Computed values

α-Al$_2$O$_3$(0001) after hydroxylation, with 5.1 OH/nm² in terminal and 5.1 OH/nm² in bridging positions, surface O atom (bonded to 3 Al; accepting an H bond from O; 2.3 Å below the adsorbate-free surface's top heavy atom) beside intact adsorbed EtOH, areal coverage of 0.73 per square nanometer | r2SCAN+rVV10 (remark: a bond of the surface opens) | shortest bond length O-Al 1.77 Å | longest bond length O-Al 1.91 Å | hydrogen-bond length from H to its acceptor (accepted from O) 1.60 Å